crystal	symmetry	system	theory	remark	result
monoclinic hafnia	P21/c, #14	complex formed by a Cu interstitial and substitutional Y on the Hf site, charge +1, spin 1/2, about C1 symmetry, nucleus: O with 1 Cu at 1.90 Å, 2 Hf at 2.13 to 2.14 Å and 1 Y at 2.30 Å, 1.9 Å from the atom with the most spin	r2SCAN on HSE06 geometries	-	net spin on the atom (in its Voronoi cell) 0.105 electrons
3C-silicon carbide	-	complex formed by a C-site vacancy and substitutional P on the Si site, 3C polytype, charge 0, spin 1/2, about Cs symmetry, nucleus: Si with 4 C at 1.87 to 1.89 Å, 3.03 Å from the atom with the most spin	HSE06	-	net spin on the atom (in its Voronoi cell) 0.021 electrons; net s spin on the atom (in its PAW sphere) 0.002 electrons; net p spin on the atom (in its PAW sphere) 0.007 electrons; net d spin on the atom (in its PAW sphere) 0.003 electrons
diamond cubic silicon	-	complex formed by a Ni interstitial and a substitutional In dopant, charge 0, spin 1/2, about Cs symmetry, nucleus: Si with 3 Si at 2.33 to 2.35 Å, 1 Ni at 2.35 Å and 1 In at 2.68 Å, 2.35 Å from the atom with the most spin, mean of 2 alike	PBEsol on HSE06 geometries	-	net spin on the atom (in its Voronoi cell) 0.085 electrons
HfZrO4	Pc	F on O's site next to Ti on Hf's site, polar orthorhombic phase, Hf and Zr in alternate (001) planes, charge -1, spin 1, on the O site with 2 Hf and 1 Zr at a mean 2.11 Å, about C1 symmetry, nucleus: Ti with 6 O at 2.16 to 2.40 Å and 1 F at 2.19 Å, part of the defect and with the most spin	r2SCAN on HSE06 geometries	-	net spin on the atom (in its Voronoi cell) 1.556 electrons
zinc-blende gallium(III) phosphide	-	substitutional Ge on the P site, charge 0, spin 1/2, about C1 symmetry, nucleus: P with 4 Ga at 2.35 to 2.37 Å, 3.83 Å from the atom with the most spin	DD-PBE0 on HSE06 geometries	sensitive to the k-mesh	net spin on the atom (in its Voronoi cell) 0.028 electrons
zircon-type hafnium orthosilicate	-	complex formed by substitutional Ti on the Hf site and substitutional Al on the Si site, charge 0, spin 1/2, about Cs symmetry, nucleus: Si with 4 O at 1.63 Å, 3.19 Å from the atom with the most spin	r2SCAN on HSE06 geometries	-	net spin on the atom (in its Voronoi cell) -0.002 electrons